Computed values

| crystal | space group | experiment | method | result |
|---|---|---|---|---|
| TlGe<sub>3</sub>SbTe<sub>5</sub> | Cm, #8 | - | r²SCAN+rVV10 | volume 29.7 Å^3/atom |
| SrCu<sub>2</sub>O<sub>2</sub> | I4<sub>1</sub>/amd, #141 | optical gap 3.3 eV (tetragonal, direct, approximate) | HSE06 hybrid DFT | theoretical minimum direct band gap 3.19 eV |